Simulation summary

Compound	Space group	Case	Functional	Remark	Result
amorphous In-Ga-Zn oxide (In:Ga:Zn = 1:2:1)	-	O atom (bonded to 2 Ga and 1 Zn; 3.92 Å from the defect) at an O vacancy holding one H (charge +1; as H on metal; the missing O was bonded to 1 In and 2 Ga; nearest metals Ga at 1.8 Å, In at 1.9 Å, Ga at 2.2 Å, Ga at 3.6 Å and Ga at 3.7 Å)	r²SCAN	not checked against measurements; a learned potential made the glass; includes a lasting rearrangement of the glass; without the cell's charged background, about 0.2 eV higher per unit of positive charge; with the core hole its sign may differ	initial-state oxygen 1s core-electron binding energy minus its mean value in the film without defects -0.37 eV; O 1s BE shift (initial state only, same atom, defective minus pristine) -0.15 eV
GaSb	F-43m	(110) APB	r²SCAN	-	dilatation normal to the fault plane 0.016 angstrom
H-terminated Si0.5Ge0.5(100)-(2×1) (one H per dimer atom)	-	Hf atom (bonded to 4 Cl and H) of intact adsorbed HfCl4, surface coverage 0.82 nm⁻²	HSE06 ΔSCF on r2SCAN+rVV10 geometries	its lab check passed, but had no case like this; one random arrangement of the alloy; its calibration, in a metal, may not carry over; less sure, as electrons probably drifted into a level that the hole pulls down; less sure for a transition metal in a compound	Hf 4f7/2 binding energy (referenced to the vacuum level of the adsorbate-free surface, calibrated to one measured line) 22.35 eV
(2×1)-reconstructed Si(001) slab with the remaining surface sites capped by Cl atoms	-	reaction SnCl2(g) → SnCl2* (addition to dangling bonds; the Sn atom bridges the two sites) at the two atoms of one dimer (bare Si and bare Si), 2.36 nm² supercell	r2SCAN+rVV10	its k-points omit Γ, so the gap may be too wide	pre-reaction HOMO level of the slab relative to E_vac -6.06 eV; lowest unoccupied orbital energy of the unreacted slab on the vacuum scale -4.90 eV
P-for-Ni substitution at the CSL interface of NiAl(110) and WC-type TaN(0001) (Ta-terminated)	-	most open Ni site, solute density 1/1.51 nm⁻², coincidence cell 13:20, twist 16.1°, ε(TaN) = 1.5%, -0.6%	r²SCAN	not checked against measurements; an idealized interface, with no sites tried inside the TaN	ΔE_seg from a substitutional site in bulk NiAl (negative = attractive) -1.56 eV
loss of one N atom from adsorbed CH3N to the surface, forming CH3* and N*, on Si-terminated Mo3Si(110)	-	-	harmonic transition-state theory on optB88-vdW//rev-vdW-DF2	the same calculation in rev-vdW-DF2 missed its lab check on barriers	log10 of the forward rate constant in s⁻¹ at 200 °C -5.2; log10 of the forward rate constant in s⁻¹ at 300 °C -2.0; log10 of the forward rate constant in s⁻¹ at 400 °C 0.3; common logarithm of the rate constant of the back reaction in s⁻¹ per site, at 300 °C and unit coverages -1.7
Zr-alloyed anatase TiO2 with 2 Zr on the Ti sublattice per 8 formula units	-	model: one quasi-random cell, geometry: stress-free, space group: P-1, axes: ideal anatase with a ≤ b, single domain, 0 K, fixed strain	GGA-PBEsol	the same calculation in r2SCAN+rVV10 missed its lab check	lowest principal value of the static dielectric constant κ 24.2; intermediate principal value of the static permittivity tensor 54.1; ε_static (largest eigenvalue) 88.4
Rh interstitial in a-HfO2	-	EF at midgap	r²SCAN	not checked against measurements; a learned potential made the glass	charge state with the lowest formation energy 1 e
aqueous cleavage of the Hf-O bond of Hf(OH)3-OTi(OH)3 (a cluster model of doped or mixed HfO2) by F⁻	-	3 additional explicit water molecules, 1 M etchant, alternative to the lowest pathway found, incoming group binds to the metal first	ωB97M-V/C-PCM//B3LYP-D4	this method missed its lab check; the metal has fewer neighbors than in many solids, so may react far more easily than its film; the metal may hold too few waters; ωB97M-V's barriers on metals are below measured ones; forms with a further bridge, which can be much lower, were left out	Gibbs free energy barrier at 25 °C (largest rise from the reactants or any preceding minimum) 90.2 kJ mol⁻¹
bare C54 TiSi2(001) surface	-	HfCl4 adsorbed on a full inhibitor layer of butylphosphonic acid (bound by BuPO3H2 → PC4H10O3* + H*; 3.8 per nm²), less one molecule per cell,, 1.57 nm² supercell	transition-state theory on rev-vdW-DF2//r2SCAN+rVV10	not checked against measurements; the slab has a lower form; with estimated vibrations	Arrhenius activation energy of molecular desorption at 250 °C 1.53 eV; common logarithm of k_des in s⁻¹ for the molecularly adsorbed species leaving intact at 150 °C -0.6; common logarithm of k_des in s⁻¹ for the molecularly adsorbed species leaving intact at 250 °C 2.9; common logarithm of k_des in s⁻¹ for the molecularly adsorbed species leaving intact at 350 °C 5.3
HfO2 on SiO2/Si(001)	-	Si atom (bonded to 3 O at 1.61 to 1.66 Å and 1 Si at 2.51 Å; 1.2 Å from the defect's centre; 2.4 Å into the amorphous SiO2 from the Si/SiO2 interface at the channel's upper face) at an O vacancy (charge 0; 2.2 Å into the amorphous SiO2 from the Si/SiO2 interface at the channel's upper face) in a stack	r2SCAN ΔSCF on HSE06 geometries	atoms' shifts narrowly missed their lab check; one small model of the interface; the frozen core made Si's shifts 12% too large in test molecules; includes this model's interface dipole	silicon 2p core-electron binding energy relative to its average inside the Si with the defect absent 3.10 eV
gas-phase reaction AlH2(iBu) → AlH + isobutane	-	-	PBE0-D3(BJ)	not checked against measurements	reaction enthalpy at 298 K 110.4 kJ mol⁻¹; ΔrS(298 K, 1 bar) 126 J/(mol K)
amorphous Ga-Zn oxide (Ga:Zn = 1:1)	-	Ga atom (bonded to 5 O; 3.48 Å from the defect) at an O vacancy (charge 0; the missing O was bonded to 3 Ga; nearest metals Ga at 1.5 Å, Ga at 1.7 Å, Ga at 2.7 Å, Zn at 3.1 Å and Zn at 3.2 Å)	HSE06 on r2SCAN geometries	such values missed their lab check; a learned potential made the glass	⁷¹Ga quadrupole coupling C_Q (eQV_zz/h) 17.1 MHz
clean (0001) surface of ruthenium	-	surface Ru atom (bonded to 9 Ru, and to Cl and W of the adsorbate; 0.1 Å above the adsorbate-free surface's top heavy atom; one of 2 alike) beside the adsorbed product of the step WCl5 → WCl4* + Cl*, surface coverage 0.99 nm⁻²	PBEsol ΔSCF on r2SCAN+rVV10 geometries	its lab check passed, but had no case like this; the product may have lower forms	Ru 3d5/2 XPS peak position on a Fermi-referenced binding-energy scale calibrated with one measured line 279.72 eV; binding energy offset of the ruthenium 3d5/2 photoemission peak from the substrate's own peak -0.27 eV
substitutional W at the In site with added H near the interface between amorphous Al2O3 and bixbyite In2O3(001)	-	at a depth of 3.7 Å from interface 1 in bixbyite In2O3	HISS	one site in one model; shallow levels aren't counted; the passivant doesn't stay bonded at the defect	thermodynamically stable charge state q at EF = Ev of bixbyite In2O3 4 e; thermodynamically stable charge state q at EF = Ec of bixbyite In2O3 2 e
first transition state in the aqueous cleavage of the Si-O bond of Si(SiH3)3-OH (a cluster model of silicon) by HF2⁻	-	3 further explicit waters, etchant at 1 mol/L, associative path; at this point: Si-F forms and 2 H transfers	B3LYP-D4/C-PCM	-	length of the Si–O bond to the leaving group 1.696 angstrom; abs(ν_imag) 95 cm-1; forming Si–F bond distance 2.188 angstrom; forming bond–leaving group bond angle 84 deg